We ran r²SCAN+rVV10//rev-vdW-DF2 on the reaction Ru(C2H5)Cp(CO)2* + H* → Ru(C2H5)(CO)2* + CpH* on Ru(0001) precovered with 10.1 H per nm² (supercell area of 1.59 nm²) (remark: the same calculation in rev-vdW-DF2 missed its lab check on clean surfaces' barriers; the layer rearranges into a higher form than its reference, and a lower one may exist; the search may have missed a lower arrangement of the layer; a lower path, on which other bonds change too, may exist; only an estimate, as no saddle converged) and found that its Ea relative to separately adsorbed reactants is 2.37 eV. We ran r²SCAN+rVV10//rev-vdW-DF2 on the step in which adsorbed MoO2Cl2 and adsorbed Al react to give adsorbed MoO2Cl and adsorbed AlCl on Mo(111) (remark: the same calculation in rev-vdW-DF2 missed its lab check) and found that its Ea relative to separately adsorbed reactants is 0.65 eV. When the reaction CH2CHCHCHO* + O* → CH2CHCHCO* + OH* on Ir(211) is calculated with r²SCAN+rVV10//rev-vdW-DF2 (remark: the same calculation in rev-vdW-DF2 missed its lab check; a much lower path may exist), the Ea relative to separately adsorbed reactants is 2.46 eV.